{"compound": "Y₂SeH₄", "space_group": "R3̄m", "method": "DFT (PBEsol)", "remark": "doubtful", "static relative permittivity": 16.9}
{"compound": "Ba2GeSiN4", "space_group": "I-4", "method": "r²SCAN+D3(BJ)", "static relative permittivity": 18.6}
{"compound": "Sr₂OBrI", "space_group": "C2/m", "method": "DFT (PBEsol)", "static relative permittivity": 7.0}
{"compound": "BaHBrCl", "space_group": "Pm", "system": "-0.5% biaxial strain in the (001) plane", "method": "r²SCAN+D4", "static relative permittivity": 7.8}
{"compound": "BaZrF₆", "space_group": "Fm3̄m", "method": "DFT (PBEsol)", "static relative permittivity": 5.7}
{"compound": "Ca₂MgAsSb", "space_group": "Cmc2₁", "system": "at 6 GPa", "method": "r2SCAN meta-GGA", "remark": "doubtful", "static relative permittivity": 13.9}
{"compound": "Ba₂ZnTe₂F₂", "space_group": "P4̄m2", "method": "DFT (PBEsol)", "static relative permittivity": 12.9}
{"compound": "Sc2PbSnO6", "space_group": "R-3", "method": "DFT (PBEsol)", "static relative permittivity": 20.4}
{"compound": "CdHgZnS₃", "space_group": "Pmm2", "method": "DFT (PBEsol)", "remark": "doubtful", "static relative permittivity": 13.1}
{"compound": "Lu₄Te₅S", "space_group": "Pm", "method": "DFT (PBEsol)", "remark": "doubtful", "static relative permittivity": 17.7}
{"compound": "KAgB2O4", "space_group": "Cm", "method": "r2SCAN meta-GGA", "static relative permittivity": 5.8}
{"compound": "LiCa4B3N6", "space_group": "Im-3m", "system": "on the lattice of LiSr4B3N6", "method": "DFT-LDA", "static relative permittivity": 52.0}
{"compound": "BaSrCdP₂", "space_group": "Cmc2₁", "method": "DFT (PBEsol)", "remark": "doubtful", "static relative permittivity": 17.5}
{"compound": "Cs2AgRhCl6", "space_group": "P-3m1", "method": "DFT (PBEsol)", "static relative permittivity": 6.9}
{"compound": "CaGe4O9", "space_group": "C2", "system": "-1% biaxial strain in the (010) plane", "method": "DFT (PBEsol)", "static relative permittivity": 13.5}
{"compound": "Ba2Sc2Ag2Te5Se", "space_group": "Amm2", "method": "r2SCAN meta-GGA", "remark": "doubtful", "static relative permittivity": 25.9}
{"compound": "CuAlGaS3Br", "space_group": "Cm", "method": "r2SCAN meta-GGA", "static relative permittivity": 7.6}
{"compound": "Rb2HfBr4I2", "space_group": "C2/m", "method": "r2SCAN meta-GGA", "static relative permittivity": 7.2}
{"compound": "BaLu₂S₄", "space_group": "Fd3̄m", "method": "DFT (PBEsol)", "static relative permittivity": 13.6}
{"compound": "Tl₂SnPbBr₆", "space_group": "R3", "method": "r2SCAN meta-GGA", "static relative permittivity": 34.2}
{"compound": "CsTlI₂", "space_group": "R3m", "method": "DFT (PBEsol)", "static relative permittivity": 9.8}
{"compound": "RbCN", "space_group": "Pmmn", "method": "DFT (PBEsol)", "static relative permittivity": 4.9}
{"compound": "Cs₂Li₃I₅", "space_group": "C2/m", "system": "at 2 GPa", "method": "DFT (PBEsol)", "static relative permittivity": 7.4}
{"compound": "Cs₂Na₂Mg₄As₃P", "space_group": "I4mm", "system": "at 8 GPa", "method": "DFT (PBEsol)", "remark": "doubtful", "static relative permittivity": 13.1}